Calculated properties

1T-hafnium disulfide, Te incorporated on the S sublattice (Te_S)
functional: r2SCAN+rVV10
distance from the Te atom to its nearest neighbour, Hf (charge +1): 2.91 Å
displacement of the Te atom from the lattice site (charge +1): 0.38 Å
distance from the Te atom to its nearest neighbour, Hf (charge 0): 2.84 Å
displacement of the Te atom from the lattice site (charge 0): 0.35 Å